adsorbed Zn(C₂H₅)(acac) on the copper (111) surface, acac: acetylacetonate
functional: rev-vdW-DF2
minimum adsorbate–surface Zn–Cu distance: 2.54 Å
minimum adsorbate–surface C–Cu distance: 2.35 Å
d(Zn–C) in the adsorbate: 2.01 Å
length of the longest C-C bond within the adsorbed species: 1.52 Å
length of the longest Zn-O bond within the adsorbed species: 2.05 Å
d(C–O) in the adsorbate: 1.27 Å